Calculated properties

Crystal & Space group & Theory & Result \\
\hline
NbGe2 & Pnma & DFT-r2SCAN & V/N 17.0 Å3/atom \\
Pt$_6$Ir$_2$WNb$_3$ & No. 25 & DFT-PBEsol & V/N 15.2 Å3/atom \\
La13Nd6O28 & P-3m1 & DFT-r2SCAN & density 6.80 g/cm3; decomposition energy ΔE$_d$ (compound minus competing phases) 46 meV per atom \\
AlGa$_3$Sb$_4$ & No. 215 & r2SCAN+rVV10 & magnetization M 0.00 μ_B/atom \\